Computed values

the Cl_O defect in melt-quenched amorphous InGaZnO₄ (quench rate: 270 K/ps) (at an O site originally bonded to Ga at 1.84 Å, Zn at 2.05 Å, In at 2.14 Å, Zn at 2.18 Å) was studied in HSE06 (relaxed in HSE06) (remark: a learned potential made the glass; not checked against measurements; one site in one model), where its (1-/1+) CTL below the CBM equals -0.41 eV.